CrMnAs2 (space group Pmn21) (+1% biaxial strain in the (100) plane) was studied in MACE-MPA-0 (machine-learned potential), where its strain energy per atom equals 1.341 meV/atom and its mean in-plane stress σ_∥ (positive = tensile) equals 1.390 GPa.
monoclinic Mo₂Cr₃C₂ (space group C2/m, no. 12) (uniaxially strained by +2.4% along [100]) was studied in r2SCAN meta-GGA, where its strain energy per atom equals 5.266 meV/atom and its stress along the uniaxial loading direction (positive for tension) equals 6.999 GPa.
Within MACE-MPA-0 (machine-learned potential), Ni3Zn2Sn (space group P-3m1) (+2.4% shear strain between [11-20] and [0001]) is found to have a strain energy per atom of 0.712 meV/atom and a shear component of the stress tensor of 0.716 GPa.
Within DFT (PBEsol), Ruddlesden-Popper Sr2SnO4 (space group I4/mmm) (-1% uniaxial strain along [110]) is found to have a strain energy per atom of 0.752 meV/atom and a stress along the uniaxial loading direction (positive for tension) of -1.543 GPa.
B4N2PSb (space group Cm) (-2% biaxial strain in the (100) plane) was studied in r2SCAN+rVV10 (remark: doubtful), where its strain energy per atom equals 11.43 meV/atom.
Within PET-OMat-S (machine-learned potential), orthorhombic BaSr₂CaS₄ (space group Cmmm, no. 65) (under biaxial strain of -3% in the (001) plane) is found to have a strain energy per atom of 16.23 meV/atom and a mean in-plane stress σ_∥ (positive = tensile) of -3.203 GPa.
Within r2SCAN+rVV10, rhombohedral Mg₂LaTaO₆ (space group R3̄, no. 148) (uniaxially strained by +3% along [112̄0]) is found to have a strain energy per atom of 7.609 meV/atom and a stress along the uniaxial loading direction (positive for tension) of 6.714 GPa.
Ti3Ta2NbGe4 (space group Amm2) (-2% biaxial strain in the (001) plane) was studied in PET-MAD-S 1.6 (machine-learned potential), where its strain energy per atom equals 11.44 meV/atom and its mean in-plane stress σ_∥ (positive = tensile) equals -5.839 GPa.
orthorhombic SiS₂ (uniaxially strained by -1% along [001]) was studied in MACE-MPA-0+D3(BJ) (machine-learned potential), where its strain energy per atom equals 0.915 meV/atom and its stress along the uniaxial loading direction (positive for tension) equals -1.220 GPa.
hexagonal Hf₄AlC₃ (space group P6₃/mmc, no. 194) (under biaxial strain of +1% in the (112̄0) plane) was studied in MACE-MPA-0 (machine-learned potential), where its strain energy per atom equals 3.840 meV/atom and its mean in-plane stress σ_∥ (positive = tensile) equals 4.159 GPa.
tetragonal RbMgCuTe₂ (space group I4̄m2, no. 119) (uniaxially strained by +3% along [110]) was studied in DFT (PBEsol), where its strain energy per atom equals 1.957 meV/atom and its stress along the uniaxial loading direction (positive for tension) equals 0.734 GPa.
trigonal SnPt₂S₃Se₃ (space group P3m1, no. 156) (under biaxial strain of -2.4% in the (0001) plane) was studied in r2SCAN+D3(BJ), where its strain energy per atom equals 14.93 meV/atom and its mean in-plane stress σ_∥ (positive = tensile) equals -4.739 GPa.
Within DFT (PBEsol), In4GaN5 (space group I4/m) (+0.8% uniaxial strain along [100]) is found to have a strain energy per atom of 0.509 meV/atom and a stress along the uniaxial loading direction (positive for tension) of 1.785 GPa.
Ni4SiGe3 (space group Pm) (+3% biaxial strain in the (010) plane, other dimensions held) was studied in DFT (PBEsol) (remark: doubtful), where its strain energy per atom equals 22.83 meV/atom.
tetragonal MnNi₂As (space group P4/mmm, no. 123) (under biaxial strain of -0.8% in the (001) plane) was studied in PET-OMat-S (machine-learned potential), where its strain energy per atom equals 0.703 meV/atom and its mean in-plane stress σ_∥ (positive = tensile) equals -1.158 GPa.
Within MACE-MPA-0 (machine-learned potential), rhombohedral In₂Al₂P₃Sb (space group R3m, no. 160) (under biaxial strain of -1% in the (112̄0) plane) is found to have a strain energy per atom of 1.877 meV/atom and a mean in-plane stress σ_∥ (positive = tensile) of -1.195 GPa.
rhombohedral SrPd₄O₈ (space group R3̄m, no. 166) (under biaxial strain of -1.5% in the (0001) plane) was studied in AM05, where its strain energy per atom equals 4.019 meV/atom and its mean in-plane stress σ_∥ (positive = tensile) equals -3.054 GPa.
orthorhombic Fe₈Co₃Pt₂Ni₃ (space group Amm2, no. 38) (+1.6% (100) biaxial strain, out-of-plane dimension fixed) was studied in PET-OMat-S (machine-learned potential), where its strain energy per atom equals 7.383 meV/atom and its mean in-plane stress σ_∥ (positive = tensile) equals 5.973 GPa.
tetragonal Ba₃CaAg₄Se₂Te₂F₄ (space group I4mm, no. 107) (under biaxial strain of +2.4% in the (001) plane) was studied in r2SCAN meta-GGA, where its strain energy per atom equals 4.193 meV/atom and its mean in-plane stress σ_∥ (positive = tensile) equals 1.228 GPa.
tetragonal Hf₄CoP (space group P4/mcc, no. 124) (uniaxially strained by -1.5% along [001]) was studied in r2SCAN meta-GGA (remark: doubtful), where its strain energy per atom equals 2.544 meV/atom.
Within PET-OMat-S (machine-learned potential), hexagonal DyFe₃B₂ (space group P6/mmm, no. 191) (sheared by +2.25% between the [112̄0] and [0001] axes) is found to have a strain energy per atom of 2.125 meV/atom and a shear component of the stress tensor of 2.697 GPa.
Within PET-MAD-S 1.6 (machine-learned potential), orthorhombic TiTaCu₅Pt (space group Pmm2, no. 25) (under biaxial strain of -2.4% in the (001) plane) is found to have a strain energy per atom of 13.41 meV/atom and a mean in-plane stress σ_∥ (positive = tensile) of -6.838 GPa.
tetragonal HfZrZn₂Ga₄ (space group I4/mmm, no. 139) (+1% (110) biaxial strain, out-of-plane dimension fixed) was studied in PET-OMat-S (machine-learned potential), where its strain energy per atom equals 2.532 meV/atom and its mean in-plane stress σ_∥ (positive = tensile) equals 2.236 GPa.
Within DFT (PBEsol), monoclinic In₂Ga₂GeO₈ (space group C2/m, no. 12) (under biaxial strain of -2% in the (001) plane) is found to have a strain energy per atom of 8.566 meV/atom and a mean in-plane stress σ_∥ (positive = tensile) of -5.128 GPa.